DFT results

Within DFT-PBE, GdYN2 [P-6m2] is found to have a maximum atom-resolved spin moment of 6.994 μ_B.